Simulation summary

| crystal | space group | case | functional | remark | result |
|---|---|---|---|---|---|
| spinel ZnGa2O4 | Fd-3m | Se substituting for Ga, 1 in 8 | r2SCAN | - | net spin magnetisation per cell 1 μ_B; maximum site-projected spin moment 0.353 μ_B |
| BaPt₂Al₂(100) | P4/nmm, no. 129 | 11.1 Å thin film | MS1 | doubtful: it includes the strain energy of another functional's geometry | surface energy per unit area 0.90 J m-2 |
| CaNi₂O₅(100) | Pmmn, no. 59 | 5.4 Å thin film | PBEsol | doubtful: the gap is so narrow that the bands may be crossed or inverted | theoretical VBM–CBM gap 0.08 eV |
| AuAsTe | Pca2₁, no. 29 | 2D form, number of layers: 1 | r²SCAN+D3(BJ) | - | electron affinity χ 4.04 eV |
| Rb2FeI4 | P21 | neutral I vacancy (site 3 of 4), 28-atom cell, from the pure elements | r²SCAN+rVV10 | doubtful: it includes the strain energy of another functional's geometry | energy of formation 2.78 eV |
| K₃ZrTa₂O₉ | P-3m1, no. 164 | - | r2SCAN | - | lattice constant a 5.734 angstrom; c lattice constant 7.029 angstrom |
| In₂GaP₂As(100) | I-4m2, no. 119 | 6.1 Å thin film | MVS | - | ionization potential 5.49 eV |
| Cs₃IrF₆ | C2/m, no. 12 | - | DD-RSH-CAM | - | theoretical widest DOS gap near the Fermi level EF 8.187 eV; theoretical highest occupied to lowest unoccupied eigenvalue gap 8.187 eV |
| BeZn₂Se₂Te(11-20) | P3m1, no. 156 | 9.9 Å thin film | HSE06 | - | surface energy per unit area 0.37 J m-2 |
| CsTlCdTiO₄ | I-4, no. 82 | - | BEEF-vdW | - | onset energy of strong light absorption (abs. coeff. 10/μm) 3.273 eV; optical reflectance for 589 nm light 14.59 %; n at 589 nm 2.236; extinction coefficient at 589 nm 0.000; n at 193 nm 1.794; extinction coefficient at 193 nm 1.439 |
| Ag₂GeSTe₂(010) | Cmc2₁, no. 36 | 7.3 Å thin film | HSE06 | - | electron affinity χ 4.27 eV |
| AuAg₅(110) | P4/mmm, no. 123 | 6.1 Å thin film | r²SCAN+SOC | doubtful: it includes the strain energy of another functional's geometry | surface energy per unit area 1.06 J m-2 |